Computed values

Calculations on an N vacancy in a stack of amorphous ZrO₂ sandwiched between TiN(001) electrodes (in the interfacial atomic layer of the electrode at interface 1, 5 Ti nearest neighbours, areal density 8.6×10¹³ cm⁻²) with DFT-PBEsol (remark: one site in one model; not checked against measurements) yield a formation energy at the electrode's Fermi level (against N2 molecules) of 2.81 eV. Calculations on one Na atom on suspended graphene with a tetravacancy of one C and its three nearest neighbours, mono-H-terminated at all 6 rim atoms (transition state for permeation through the layer) with r2SCAN+rVV10 yield a distance from the sheet's mid-plane of 0.07 Å, a Bader charge of Na of 0.88 e, a Hirshfeld moment of Na of 0.01 μB, a net spin moment of 1 μB, a shortest Na-H distance of 1.98 Å and a shortest Na-C distance of 2.49 Å. With optB88-vdW//r2SCAN+rVV10, we obtain for the reaction Hf(NMe2)4 → C8H23HfN4* + H* (by C-H scission; Hf(NMe2)4 = tetrakis(dimethylamido)hafnium) at a full inhibitor layer of N,N-dimethylaniline (bound by PhNMe2 → C8H10N* + ½ H2; 1.9 per nm²) on clean ruthenium (0001) surface (1.57 nm² surface unit cell) (remark: not checked against measurements; the inhibitors move aside, over an unknown barrier) a transition-state energy (relative to the separated reactants) of 0.60 eV, an activation barrier (from the adsorbed state) of 1.65 eV, a shift of the transition-state energy by the inhibitor (inhibited less uninhibited surface, each at its best site) of 3.33 eV and a reaction energy (from the separated reactants to the adsorbed products) of 0.11 eV. With rev-vdW-DF2, we obtain for CH₃N(CH)CH₂CN(CH₂)CH₃ adsorbed on the Co(0001) surface a net Bader charge on the adsorbate of -0.96 e, a work function change on adsorption (one adsorbate per 0.85 nm²) of -1.91 eV and a highest harmonic wavenumber of the adsorbate of 3021 cm-1. With HSE06 on r2SCAN geometries, we obtain for an O vacancy (charge +1; the missing O was bonded to 2 In and 2 Zn; nearest metals In at 2.0 Å, Zn at 2.1 Å, Zn at 2.3 Å, In at 2.8 Å and Zn at 3.2 Å) in amorphous indium gallium zinc oxide with an atomic ratio of In:Ga:Zn = 1:3:2 (remark: not checked against measurements; a learned potential made the glass; this form is never the stable one in HSE06) a standard deviation of the whole ESR pattern from In, Ga and H hyperfine splittings of 386.0 mT, a standard deviation of the whole ESR pattern from In, Ga and H hyperfine splittings (without the nucleus that adds most) of 7.0 mT and a participation ratio of the spin (as a share of a cell of about 170 atoms) of 0.034. Calculations on ZrO₂ in the tetragonal P42/nmc phase (εxx = εyy = +2% referred to the polar phase's (111) plane, this phase's own lowest-energy orientation) with r2SCAN+rVV10 yield an effective coordination number of Zr of 6.3, a mean bond length of Zr of 2.149 Å, an effective coordination number of O of 3.2 and a mean bond length of O of 2.149 Å. Calculations on the reaction (O)2AlCl* + H2O → (O)2Al(OH)* + HCl (co-reactant's ligand exchange; following O-H* + AlCl3 → O-AlCl2* + HCl and then O-H* + O-AlCl2* → (O)2AlCl* + HCl; the grafted Al is bonded to two O and one OH of the surface) on hydroxylated (0001) surface of α-Al₂O₃ with a bridging OH density of 15.3 nm⁻² (surface cell area 1.37 nm²) with transition-state theory on rev-vdW-DF2//r2SCAN+rVV10 (remark: r2SCAN+rVV10 missed its lab check on barriers; the products lie above the transition state; the saddle may be that of another motion) yield a log10 of the rate constant of crossing the barrier in s⁻¹ (from the adsorbed state, 300 °C) of 8.5 and a log10 of the rate constant of crossing the barrier in s⁻¹ (from the adsorbed state, 400 °C) of 9.0. Calculations on a surface N atom (bonded to H and 3 Al; 1.6 Å below the surface's top heavy atom; one of 6 alike) of AlN(10-10), with one F on each top Al and one H on each top N with r2SCAN ΔSCF on r2SCAN+rVV10 geometries (remark: its lab check passed, but had no case like this) yield a core-level N 1s binding energy (from the vacuum level, calibrated to one measured line) of 404.62 eV, a core-level N 1s binding-energy shift (relative to the substrate's own line) of 1.18 eV, an initial-state part of the N 1s shift (relative to the substrate's own line) of 0.43 eV and a final-state (screening) part of the N 1s shift (relative to the substrate's own line) of 0.75 eV. Calculations on the reaction Si2H6* → SiH3SiH2* + H* on Si-terminated tetragonal MoSi2(112) precovered with 7.3 O per nm² (1.24 nm² cell) with harmonic transition-state theory on RPBE//rev-vdW-DF2 (remark: the surface itself rearranges; the layer rearranges into a lower form than its reference; the layer has a lower arrangement that the search missed; counts from the reactant's rearranged layer; may include a further rebuilding of the surface; a lower path may have been missed; the reactant is unbound in this method, so this means little) yield a log10 of the forward rate constant in s⁻¹ (200 °C) of 7.7, a log10 of the forward rate constant in s⁻¹ (300 °C) of 8.5 and a log10 of the forward rate constant in s⁻¹ (400 °C) of 9.1. With HSE06 on r2SCAN+rVV10 geometries, we obtain for brookite TiO₂ with 1 Ti replaced by Zr in a cell of 8 formula units (P1 symmetry, relaxed to zero stress) (remark: not checked against measurements; the brookite cell's phonons weren't tested) a calculated band gap of 4.0 eV. Calculations on the point defect Ge_Si in cobalt disilicide (CoSi₂) (Fm3̄m) with LAK + defect scattering theory (remark: not checked against measurements) yield a residual resistivity in the dilute limit of 0.155 μΩ cm per at.%. With r2SCAN + T-matrix and Boltzmann transport, we obtain for C on In's site in zinc-blende InAs (F-43m) (charge +1, no free-carrier scattering) (remark: this method missed its lab check on dopants that give free carriers; the defect's scattering is probably a little low; the host's gap nearly or wholly closes in this functional) a lattice thermal conductivity at 300 K (1e17 defects/cm³) of 24.1 W/(m K), a lattice thermal conductivity at 300 K (1e18 defects/cm³) of 23.9 W/(m K), a lattice thermal conductivity at 300 K (1e19 defects/cm³) of 22.0 W/(m K), a lattice thermal conductivity at 300 K (1e20 defects/cm³) of 14.7 W/(m K) and a lattice thermal conductivity at 300 K (1e21 defects/cm³) of 6.66 W/(m K). With HSE06-D3(BJ)//r2SCAN+rVV10, we obtain for the reaction O-H* + Ru(EtCp)(dmpd) → O-Ru(EtCp)* + Hdmpd (Ru(EtCp)(dmpd) = (2,4-dimethylpentadienyl)(ethylcyclopentadienyl)ruthenium) at a full inhibitor layer of acetic acid (bound by AcOH + OH* → C2H3O2* + H2O; 3.4 per nm²) on amorphous SiO₂ with 4.1 OH/nm² (1.45 nm² surface unit cell) (remark: not checked against measurements; one patch of a glass that a learned potential made; the slab has a lower form) a reaction energy (from the separated reactants to the adsorbed products) of 0.93 eV and a reaction energy (from the separated reactants to the separated products) of 1.49 eV. Calculations on O_i defect in amorphous In-Ga-Zn oxide, cation ratio In:Ga:Zn = 2:3:1 (charge -2, as an oxide ion, with O bonded to Zn at 1.96 Å, In at 2.11 Å, In at 2.26 Å, In at 2.34 Å) with DFT-r2SCAN (remark: a learned potential made the glass) yield a highest harmonic wavenumber of the defect's atoms, with the host held of 520 cm-1 and a Bader charge of that O of -1.28 e. With ωB97M-V/SMD//B3LYP-D4 with no outer waters, we obtain for [In(C₃H₂O₄)(OH)(H₂O)₃](aq) (octahedral, singlet, ligand bound by 2 carboxyl O; ligand, in any protonation state: malonate) an intrinsic atomic orbital charge on In of 1.60 e, an intrinsic atomic orbital charge on the malonate ligand of -1.46 e, a mean intrinsic atomic orbital charge per water ligand of 0.16 e, an intrinsic atomic orbital charge on the hydroxide ligand of -0.62 e and an intrinsic atomic orbital charge on the most positive H of 0.438 e. With HISS, we obtain for O-vacancy defect near the interface of an amorphous SiO₂ film on amorphous InGaZnO₄ (model #2) (1.8 Å into the amorphous SiO2 from interface 1, total charge 0, reaction: Si-Si + HF → Si-F + H-Si) (remark: one path at one site in one model; may include a change elsewhere in the stack; the reactants have a lower arrangement; not checked against measurements) an energy of the initial state relative to the neutral site alone and HF in the gas of -0.18 eV. With ωB97M-V//ωB97X-D3(BJ), we obtain for removal of one neutral CO fragment from the free BBr₃(CO)⁻ ion to leave BBr₃⁻ (remark: not checked against measurements) a dissociation energy at 0 K of 1.06 eV. With r2SCAN ΔSCF on HSE06 geometries, we obtain for an O atom (bonded to 1 Al at 1.84 Å and 3 Zr at 2.06 to 2.65 Å; 2.4 Å from the defect's centre; 0.6 Å into the amorphous ZrO2 from the interface) at an O vacancy (charge 0; 1.7 Å into the amorphous ZrO2 from the interface) in a stack of ZrO₂ on Al₂O₃ (both amorphous) (remark: atoms' shifts narrowly missed their lab check; one small model of the interface) a core-level O 1s binding-energy shift (relative to the mean line inside the amorphous ZrO2 without the defect) of 0.47 eV. With RPBE on r2SCAN geometries, we obtain for the (0001) intrinsic I2 fault in a disordered hcp Ti₀.₉₁₇Al₀.₀₈₃ solid solution (before any segregation) (remark: the same calculation in r2SCAN missed its lab check) a fault energy of 183 mJ/m². Calculations on H2O adsorbed on a full inhibitor layer of ethanol (bound by EtOH + OH* → C2H5O* + H2O; 5.9 per nm²) on amorphous HfO2 with 6.7 OH per nm² (1.19 nm² cell, gas at 10 Pa) with transition-state theory on HSE06-D3(BJ)//r2SCAN+rVV10 (remark: r2SCAN+rVV10 missed its lab check on layers' densities and losses; one patch of a glass that a learned potential made; the reference surface relaxed to a lower form) yield a log10 of the equilibrium fractional coverage by the intact molecule, ignoring reactions (250 °C) of -3.4. Calculations on monoclinic (P21/c) Hf0.5Zr0.5O2 with W on 6.25% of the cation sites and compensating vacancies on 3.12% of the cation sites (stress-free, one quasi-random Zr15Hf14W2O64 cell) with r2SCAN+rVV10 yield a mean Born effective charge of W of 6.69 e, a mean Born effective charge of Hf of 5.22 e, a mean Born effective charge of Zr of 5.30 e and a mean Born effective charge of O of -2.59 e. Calculations on gaseous VO(OiPr)3 (name: triisopropoxooxovanadium) with ωB97X-D3(BJ) yield a zero-point energy of 8.212 eV. With LAK on r2SCAN geometries, we obtain for an O atom (bonded to 2 In and 1 Ga at 1.81 to 2.23 Å) in amorphous indium gallium zinc oxide with an atomic ratio of In:Ga:Zn = 3:1:1 (defect-free, melt-quenched sample 3) (remark: such values missed their lab check; a learned potential made the glass) a quadrupole coupling C_Q of ¹⁷O of 4.58 MHz. Calculations on the aqueous cleavage of the Si-Cl bond of Si(OSiH3)2(OH)-Cl (a cluster model of SiO2 with leftover Cl) by OH⁻ (3 further explicit waters, etchant at 1 mol/L, direct path with no adduct) with r2SCAN-D4/SMD//B3LYP-D4 (remark: this method missed its lab check) yield a Gibbs energy of the reactant complex relative to the separated reactants (25 °C) of -32.5 kJ/mol, a Gibbs energy of the transition state relative to the separated reactants (Si-O forms, Si-Cl breaks and 3 H transfers, 25 °C) of 15.2 kJ/mol and a Gibbs energy of the product complex relative to the separated reactants (25 °C) of -117.9 kJ/mol. Calculations on N on O's site in amorphous In-Ga-Zn oxide (In:Ga:Zn = 2:1:1) (Fermi level at the conduction band minimum, against ½N2 and ½O2) with HSE06 (relaxed in HSE06) (remark: a learned potential made the glass; not checked against measurements, and a related check on crystals missed) yield a standard deviation over sites of the formation energy (charge +1) of 0.41 eV, a standard deviation over sites of the formation energy (charge 0) of 0.21 eV and a standard deviation over sites of the formation energy (charge -1) of 0.26 eV. Calculations on the gas-phase dissociation GaCl2(OtBu)⁺ → GaCl2 + OtBu⁺ (rearranged) with ωB97M-V//ωB97X-D3(BJ) (remark: not checked against measurements) yield a dissociation energy at 0 K of 0.06 eV. With DFT (LDA), we obtain for Si-alloyed anatase TiO₂ with 2 Si on the Ti sublattice per 8 formula units (single quasi-random supercell, zero stress) (remark: the same calculation in r2SCAN+rVV10 missed its lab check; these methods wrongly put other TiO2 phases below rutile) an energy relative to the rutile phase of -14.1 meV per formula unit. With r2SCAN+rVV10, we obtain for PCl3 adsorbed on bare C54-TiSi2(001) (coverage 0.64 per nm², intact) (remark: the thin slab distorts; the surface is metastable, as it has a lower form; at best metastable, as a reacted form is lower in r2SCAN+rVV10) a deformation energy of the surface of 0.09 eV, a deformation energy of the adsorbate of 0.05 eV, an interaction energy of the deformed adsorbate and surface of -1.50 eV, a nonlocal dispersion term of the adsorption energy of -0.36 eV, a zero-point energy change on adsorption of 0.01 eV and a highest harmonic wavenumber of the adsorbate of 436 cm-1. With rev-vdW-DF2, we obtain for adsorbed Ta(NH)F on ε-TaN(101̄1) (N termination) a shortest bond from adsorbate Ta to surface N of 2.06 Å, a shortest bond from adsorbate Ta to surface Ta of 2.79 Å, a shortest bond from adsorbate N to surface Ta of 2.16 Å, a Ta-F bond length within the adsorbate of 1.90 Å, a Ta-N bond length within the adsorbate of 2.02 Å and a N-H bond length within the adsorbate of 1.03 Å. With r2SCAN+rVV10, we obtain for one Al atom on a freestanding ML h-BN membrane with a tetra-vacancy (B site and its three nearest-neighbour sites empty) (transition state for permeation through the layer) a distance from the sheet's mid-plane of 0.26 Å, a Bader charge of Al of 1.58 e, a Hirshfeld moment of Al of 0.17 μB, a net spin moment of 1 μB, a shortest Al-B distance of 2.29 Å and a deformation energy of the sheet of 2.81 eV. Calculations on an H atom (neighbours Zn at 1.78 Å (which has 3 O), In at 1.93 Å (5 O), Zn at 2.16 Å (4 O); nearest O at 2.55 and 2.56 Å) at an O vacancy holding one H (charge -1; as H on metal; the missing O was bonded to 2 In, 1 Ga and 1 Zn; nearest metals Zn at 1.7 Å, Ga at 1.7 Å, In at 2.0 Å, In at 2.3 Å and Zn at 3.2 Å) in a-InGaZnO₄ cooled at a rate of 3 × 10¹² K/s with HSE06 on r2SCAN geometries (remark: such values missed their lab check, which had only other elements; a learned potential made the glass; it may ionize in a larger cell; metals trap two of the electrons, and in HSE06 such forms are almost never as stable as charge +1) yield a quadrupole coupling C_Q of ²H of 0.055 MHz and a field-gradient asymmetry η of 0.23. With harmonic transition-state theory on r2SCAN+rVV10//rev-vdW-DF2, we obtain for the surface step Ir(CF₃C(O)CC(CF₃)O)(CO)₂* → Ir(CO)₂* + CF₃C(O)CC(CF₃)O* on the Ir(211) surface (remark: the same calculation in rev-vdW-DF2 missed its lab check on barriers) a log10 of the forward rate constant in s⁻¹ (200 °C) of 10.4, a log10 of the forward rate constant in s⁻¹ (300 °C) of 10.8, a log10 of the forward rate constant in s⁻¹ (400 °C) of 11.1 and a log10 of the backward rate constant in s⁻¹ (300 °C, per site at unit coverages) of 2.8.